First-principles data

formula; case; theory; remark; highest zone-center phonon frequency [cm-1]
WS2; 2D sheet, -2% biaxial strain in its plane; GFN1-xTB (tight binding); without LO-TO splitting; 462